Simulation summary

crystal & space group & system & theory & remark & result \\
\hline
indium gallium zinc oxide (InGaZnO$_4$) & P2/m, monoclinic & Sn$_\text{In}$–V$_\text{Zn}$ pair, Ga and Zn ordered in rows, charge 0, spin 1/2, on the In site with 6 O at a mean 2.19 Å, about C1 symmetry, nucleus: O with 2 Ga at 1.89 to 1.91 Å and 1 Zn at 2.04 Å, 2.71 Å from the atom with the most spin & HSE06 & this charge is never the stable one & smallest-magnitude principal value of the ¹⁷O hyperfine tensor 2.94 MHz; intermediate-magnitude principal value of the ¹⁷O hyperfine tensor 3.27 MHz; largest-magnitude principal value of the ¹⁷O hyperfine tensor -14.5 MHz; core spin-polarisation contribution to A$_{iso}$(¹⁷O) 4.60 MHz \\
elementary step CH$_3$C(CH)O* + * → CH$_3$C(C)O* + H* on Mo(321) & - & - & r2SCAN+rVV10//rev-vdW-DF2 & not checked against measurements & reaction energy at infinite separation of the adsorbed species -0.84 eV \\
wurtzite Al$_{0.75}$Sc$_{0.25}$N with titanium substituted on 12.5% of cation sites and a compensating cation-vacancy concentration of 4.17% of cation sites & - & cell and ions relaxed to zero stress, one Al$_{28}$Sc$_{12}$Ti$_6$N$_{48}$ SQS cell, single ferroelectric domain & LDA & the same calculation in r2SCAN+rVV10 missed its lab check; functionals disagree widely & effective d33,f of a film clamped by its substrate, along c 50.82 pm/V \\
an isolated pair of neutral V and Cr atoms & - & lowest electronic state found, relative to the separate atoms & scalar-relativistic ωB97M-V & not checked against measurements & interatomic potential at 1.8 Å -0.241 eV \\
4H-SiC & P6$_3$mc, hexagonal & As$_\text{Si}$–V$_\text{C}$ pair, 4H polytype, charge 0, spin 1/2, on the hexagonal site of Si and the quasi-cubic site of C, about Cs symmetry, nucleus: Si with 3 C at 1.88 Å, with the most spin & DD-PBE0 on HSE06 geometries & - & spin density integrated over the atom's Voronoi cell 0.390 electrons \\
aniline adsorbed on bare Ti(0001) & - & coverage 0.84 per nm², intact & r2SCAN+rVV10 & the slab's magnetism is unchecked; the slab's magnetism is probably much exaggerated; some Bader basins are ill defined & net Bader charge of the adsorbate -3.08 e \\
alpha-Ga2O3 & R-3c & interstitial Zn & r²SCAN & - & closest zinc–oxygen distance, charge state +2 2.04 Å \\
the gas-phase dissociative ionization e⁻ + SiMe(OEt)2 → Si(OEt)2 + CH3⁺ + 2 e⁻ & - & - & CCSD(T)//ωB97X-D3(BJ) & not checked against measurements & thermodynamic threshold (T = 0 K) 11.48 eV \\
intermetallic Cu$_3$Al & Pmmn, orthorhombic & antisite disorder, S$_{LRO}$ = 0.75, versus 1 for the ordered crystal and 0 for random site occupancy, static ions, orientational average & LDA + Kubo-Greenwood on PBEsol geometries & not checked against measurements & residual resistivity ρ$_0$ 11.4 micro-ohm cm \\
deprotonation of [SnF$_2$(H$_2$O)] to [SnF$_2$(OH)]⁻ and H⁺ in aqueous solution & - & - & r2SCAN-D4/SMD//B3LYP-D4 with 12 explicit outer waters & the same calculation in ωB97M-V/SMD missed its lab check; the method's mean absolute error on like measurements is 2.6 log units & ionisation constant pKa at 25 °C 4.0 \\
clean Ge(001)-2×1 & - & reaction AsH3(g) → AsH2* + H* (dissociative adsorption; AsH2 goes to the Si atom and H to the Ge atom) at the two atoms of one dimer (bare Ge and bare Si), 2.56 nm² cell & r2SCAN+rVV10 & - & interatomic distance of the newly created As-Si bond in the reaction product 2.38 Å; interatomic distance of the newly created H-Ge bond in the reaction product 1.54 Å \\
unsupported (001) thin film of I41/amd anatase TiO$_2$ with a thickness of 5 metal-atom layers & - & clean surface & r2SCAN+rVV10 & not checked against measurements & distance between cation planes 1 and 2, counting inward from the surface (average of top and bottom faces) 2.317 Å; distance between cation planes 2 and 3, counting inward from the surface (average of top and bottom faces) 2.393 Å \\
reaction OsS$_3$(g) + e⁻ → OsS$_2$⁻(g) + S(g) & - & - & PBE0-D3(BJ)//ωB97X-D3(BJ) & not checked against measurements; includes a large, rough spin-orbit shift & thermodynamic threshold (T = 0 K) 2.00 eV \\
an SnS-type monolayer of GeS & - & at +1% biaxial strain, uniform polarization reversal at fixed lattice & HSE06 on r2SCAN+rVV10 geometries & not checked against measurements; not at this method's own saddle & ferroelectric switching barrier 594.00 meV per 4-atom cell \\
pristine Mo(110) compared to a-SiO$_2$ with a surface OH density of 4.1 per nm² & - & initial uptake of MoO2Cl2 after the inhibitor butanoic acid (100 Pa; a full layer wherever it stays), precursor partial pressure 10 Pa & transition-state theory on r2SCAN+rVV10 (no better than guessing on published processes) & this method missed its lab check on sticking probabilities; first steps on ideal surfaces, not a film's selectivity; one patch of a glass that a learned potential made; the slab has a lower form; this approach missed its lab check on selectivity; uptake on SiO2 is rough & orders of magnitude by which uptake on Mo(110) is faster than on SiO$_2$ at 250 °C 12.1 \\
amorphous In-Ga-Zn oxide (In:Ga:Zn = 1:3:6) & - & O atom (bonded to 1 Ga and 2 Zn; to 1 Ga and 3 Zn without the defect; 2.98 Å from the defect) at interstitial H (charge +1; as a hydroxyl; nearest metals Zn at 2.4 Å, Ga at 2.5 Å, Zn at 2.6 Å, Zn at 2.8 Å and Zn at 2.9 Å) & LAK on r2SCAN geometries & such values missed their lab check; a learned potential made the glass & ¹⁷O quadrupolar coupling constant C_Q 3.55 MHz \\
two H trapped at one O vacancy in amorphous In$_2$O$_3$ & - & mean over sites, E$_F$ = E$_c$, versus ½O$_2$ and ½H$_2$ & HSE06 (relaxed in HSE06) & a learned potential made the glass; not checked against measurements & energy required to form the defect in charge state +2 1.52 eV; energy required to form the defect in charge state 0 3.87 eV \\
gas-phase reaction Hf(CH3O)(MeCp)2(CH3) → Hf(cyclo[C(CH2)CHCHCHCH])(MeCp)(CH3) + CH3OH & - & - & PBE0-D3(BJ) & the same calculation in ωB97M-V missed its lab check on main-group barriers; the saddle lies below the separated products & ΔH‡ at 298 K for one step 188.2 kJ/mol; transition-state entropy relative to reactants at 298 K and 1 bar, one step -26 J/(mol K) \\
Hf(NMe2)4 adsorbed on bare Ru(0001) & - & coverage 0.99 per nm², intact & vdW-DF2 & - & d$_{min}$(Hf_ads-Ru_surf) 3.02 Å \\
regular Ga-O bonding site near the all-amorphous interface of Al$_2$O$_3$ on InGaZn$_4$O$_7$ & - & 0.3 Å into the amorphous InGaZn4O7 from interface 1, total charge 0, reaction: Ga-O + H2 → Ga-H + H-O & r2SCAN + transition-state theory with a kT/h prefactor & one path at one site in one model; an end point may not be fully relaxed; the products have a lower arrangement; not checked against measurements & common logarithm of the zero-point-corrected back-reaction rate in s⁻¹ at 125 °C 10.8; common logarithm of the zero-point-corrected back-reaction rate in s⁻¹ at 400 °C 11.9 \\
electron-induced heterolytic dissociation FeI$_2$(CO)$_3$ → FeI$_2$(CO)$_2$⁻ + CO⁺ in the gas phase & - & - & r2SCAN-D4//ωB97X-D3(BJ) & not checked against measurements; a ground state's spin is unsure & thermodynamic threshold (T = 0 K) 11.46 eV \\
pristine Pt(111) & - & tricarbonyl(trimethylenemethane)ruthenium adsorbed, simulation cell cross-section 1.07 nm² & transition-state theory on rev-vdW-DF2//r2SCAN+rVV10 & this method missed its lab check on desorption; its electronic state is in doubt; the adsorbed molecule has a nearly broken bond & Arrhenius activation energy of molecular desorption at 250 °C 3.25 eV; log10 of the molecular desorption rate constant in s⁻¹ at 150 °C -19.5; log10 of the molecular desorption rate constant in s⁻¹ at 250 °C -12.0; log10 of the molecular desorption rate constant in s⁻¹ at 350 °C -7.0; log10 of the molecular desorption rate constant in s⁻¹ at 450 °C -3.4 \\
pristine Ir(111) & - & reaction MoCl5 → MoCl4* + Cl*, at a gas pressure of 10 Pa, in a 1.02 nm² simulation cell & transition-state theory on rev-vdW-DF2//r2SCAN+rVV10 & this method missed its lab check on sticking probabilities; the product can fall back, so it assumes a further step that takes 1 s & log10 of the site-normalised net rate (s⁻¹) at 150 °C, parallel reactions not considered 2.1; log10 of the site-normalised net rate (s⁻¹) at 250 °C, parallel reactions not considered 1.8; log10 of the site-normalised net rate (s⁻¹) at 350 °C, parallel reactions not considered 1.6; log10 of the site-normalised net rate (s⁻¹) at 450 °C, parallel reactions not considered 1.4 \\
perovskite SrTiO$_3$ with 1 Zn substituting for Ti and 1 O vacancy per 4 formula units & - & zero-stress geometry with Cm symmetry, lowest-energy atomic arrangement found, axes chosen so that a$_{pc}$ ≤ b$_{pc}$ ≤ c$_{pc}$ & PBEsol & not checked against measurements & lattice parameter a 3.892 Å; b lattice parameter 3.917 Å; c lattice parameter 3.942 Å; V/Z 60.10 Å3; mean interoctahedral B–X–B bond angle 166.2 degrees; largest departure of a unit-cell angle from 90° 0.7 degrees \\
gas-phase dissociative electron attachment e⁻ + SeCl(OiPr) → SeCl⁻ + OiPr & - & - & ωB97M-V//ωB97X-D3(BJ) & not checked against measurements & thermodynamic threshold (T = 0 K) -0.04 eV \\
gaseous Co(OAc)⁺ & - & quartet, cation of: (acetato)cobalt & ωB97X-D3(BJ) & - & Hirshfeld charge of the cobalt atom 0.96 e; Hirshfeld charge on the acetato ligand 0.04 e; Hirshfeld spin density on Co 2.69; Hirshfeld spin population on the acetato ligand 0.31 \\
intermetallic AuAl$_2$ & Fm-3m, cubic & Au$_\text{i}$, lowest-energy non-dumbbell interstitial found, in an open site & PBEsol + dilute-defect thermodynamics & not checked against measurements & effective formation energy at 300 °C in the stoichiometric crystal 1.25 eV; E$_f$^eff (300 °C, 0.2 at.% excess Al) 2.13 eV; E$_f$^eff (300 °C, 0.2 at.% excess Au) 0.35 eV \\
antipolar orthorhombic (Pbca) ZrO$_2$ doped with 6.25 cat.% Sc, charge-compensated by oxygen vacancies on 1.56% of the O sites & - & zero stress, one Zr$_{30}$Sc$_2$O$_{63}$ special quasirandom structure (SQS) & HSE06 on r2SCAN+rVV10 geometries & not checked against measurements & E$_{HOMO}$ − E$_{HOMO}$(polar Pca2_1 phase), anion-aligned -0.11 eV; lowest unoccupied level relative to that of the polar Pca21 phase, aligned at the anions -0.06 eV \\
wurtzite Al$_{0.67}$Sc$_{0.33}$N with silicon substituted on 12.5% of cation sites and a compensating cation-vacancy concentration of 4.17% of cation sites & - & zero stress, one Al$_{24}$Sc$_{16}$Si$_6$N$_{48}$ special quasirandom structure (SQS) & PBEsol & the same calculation in HSE06 missed its lab check & computed bandgap (counting any defect levels) 2.33 eV \\
gaseous Al(tBu) & - & name: (tert-butyl)aluminium & binary-encounter-Bethe (BEB) theory on Hartree-Fock orbitals with an ωB97M-V threshold & not checked against measurements & electron-impact TICS at 8 eV 0.351 Å²; electron-impact TICS at 10 eV 1.20 Å²; electron-impact TICS at 12 eV 2.01 Å²; electron-impact TICS at 15 eV 3.64 Å²; electron-impact TICS at 20 eV 6.93 Å²; electron-impact TICS at 30 eV 11.3 Å² \\
initially clean W(110) surface with O at a coverage of 3.5 × 10¹⁴ cm⁻² & - & recoil ejection of O from the surface, outermost O atom with 3 O-W bonds to the surface, recoil along the outward surface normal, 0.85 nm² cell, 0 K & RPBE on r2SCAN geometries & the same calculation in r2SCAN missed its lab check on differences between elements' cohesive energies & energy required to fully detach neutral O without re-optimisation of any atomic positions 6.99 eV \\
α-cristobalite SiO$_2$(101) with 4.9 Q³ silanols/nm² & - & C atom (in C13H17Hf; bonded to 3 H and Hf) of the adsorbed product of the step O-H* + Hf(MeCp)2Me(OMe) → O-Hf(MeCp)2Me* + MeOH, at a coverage of 0.61/nm² & HSE06 ΔSCF on r2SCAN+rVV10 geometries & its lab check passed, but had no case like this; the product may have lower forms & C 1s core-level binding energy (CLBE, from the surface's pre-adsorption vacuum level, aligned to one measured peak) 288.82 eV \\